Computed values

CuZn2O3 [Imm2], (132) surface by r2SCAN meta-GGA -> E$_{surf}$ 0.97 J/m2
tetragonal CHfNZr [P4/mmm], (110)-oriented surface by r2SCAN meta-GGA -> E$_{surf}$ 1.67 J/m2
K3Ba(CN2)(OCN)3 [P1], (10-1) surface by r2SCAN meta-GGA -> E$_{surf}$ 0.28 J/m2
Mg7Si6PoF42 [R-3], (11-20) surface by r2SCAN meta-GGA -> E$_{surf}$ 0.75 J/m2
chalcopyrite N$_2$SiZn, (102)-oriented surface by r2SCAN meta-GGA -> E$_{surf}$ 2.40 J/m2
tetragonal NbRe$_4$V$_3$ [I4/mmm], (112)-oriented surface by r2SCAN meta-GGA -> E$_{surf}$ 3.60 J/m2
tetragonal BeNiZn [I4mm], (001)-oriented surface, spin-restricted by r2SCAN meta-GGA -> E$_{surf}$ 1.30 J/m2
Cs2Cu2MgI6 [P21/m], (101) surface by r²SCAN+rVV10 -> E$_{surf}$ 0.15 J/m2
hexagonal AgAsBa$_2$Se [P6$_3$/mmc], (11-28)-oriented surface by r²SCAN+rVV10 -> E$_{surf}$ 0.74 J/m2
TlAgZn2Se4 [I-42m], (103) surface by r2SCAN meta-GGA -> E$_{surf}$ 0.40 J/m2
tetragonal HfN$_4$Ti$_4$ [I4/m], (001)-oriented surface by r2SCAN meta-GGA -> E$_{surf}$ 1.59 J/m2
tetragonal Mg$_{15}$NiO$_{16}$ [P4$_2$/mmc], (110)-oriented surface, spin-restricted by r2SCAN meta-GGA (remark: perhaps lowered by a distortion) -> E$_{surf}$ 0.15 J/m2
hexagonal La$_2$Si [P-62m], (11-21)-oriented surface by r2SCAN meta-GGA -> E$_{surf}$ 0.81 J/m2
Sr16Bi7PdPtSc7O48 [P1], (110) surface by r2SCAN meta-GGA (remark: may be polar) -> E$_{surf}$ 1.21 J/m2
orthorhombic CoNi$_3$Te$_8$ [Pmma], (100)-oriented surface, spin-restricted by r2SCAN meta-GGA -> E$_{surf}$ 0.46 J/m2
monoclinic BaHf$_2$S$_4$ [P2$_1$/m], (001)-oriented surface by r2SCAN meta-GGA -> E$_{surf}$ 0.58 J/m2
VNi12CuZn2 [P4/mmm], (001) surface by r2SCAN meta-GGA -> E$_{surf}$ 2.26 J/m2
Ca4NiAu7 [Pm], (100) surface, no spin by r2SCAN meta-GGA -> E$_{surf}$ 0.90 J/m2
tetragonal Hf$_4$IrMnOs$_2$ [P4/mmm], (113)-oriented surface, spin-restricted by r2SCAN meta-GGA -> E$_{surf}$ 2.80 J/m2
Heusler InMgNi$_2$ [Fm-3m], (221)-oriented surface, spin-restricted by r2SCAN meta-GGA -> E$_{surf}$ 1.44 J/m2
monoclinic HfO$_6$Pb$_2$ [P2/c], (310)-oriented surface by r2SCAN meta-GGA -> E$_{surf}$ 1.06 J/m2
orthorhombic Ba$_4$Cs$_5$Nb$_4$O$_{16}$ [Cmcm], (010)-oriented surface by r²SCAN+rVV10 -> E$_{surf}$ 0.10 J/m2
Sc2SnS4 [Pnma], (001) surface by r2SCAN meta-GGA -> E$_{surf}$ 0.40 J/m2
monoclinic Ca$_3$HfO$_7$Sn [Cc], (110)-oriented surface by r2SCAN meta-GGA -> E$_{surf}$ 1.32 J/m2
orthorhombic Al$_2$CaRu [Cmcm], (010)-oriented surface by r2SCAN meta-GGA -> E$_{surf}$ 0.82 J/m2
triclinic Al$_3$Ga$_5$O$_{14}$Pd [P1], (01-1)-oriented surface by r2SCAN meta-GGA -> E$_{surf}$ 1.14 J/m2
orthorhombic AlAsTeZn [Pmn2$_1$], (100)-oriented surface by r2SCAN meta-GGA -> E$_{surf}$ 0.47 J/m2
cubic Al$_2$NiRh [Fm-3m], (211)-oriented surface, spin-restricted by GGA-PBEsol -> E$_{surf}$ 2.08 J/m2
hexagonal MoS$_2$Se$_2$W [P-6m2], (10-14)-oriented surface by r²SCAN+rVV10 (remark: may be polar) -> E$_{surf}$ 1.24 J/m2
tetragonal Cd$_{14}$GeTe$_{16}$ [I-42m], (107)-oriented surface by r²SCAN+rVV10 -> E$_{surf}$ 0.37 J/m2
Cd2Sn5Te8 [R-3m], (0001) surface by r2SCAN meta-GGA -> E$_{surf}$ 0.07 J/m2
orthorhombic AsS$_3$Sb [Pnma], (103)-oriented surface by r²SCAN+rVV10 -> E$_{surf}$ 0.24 J/m2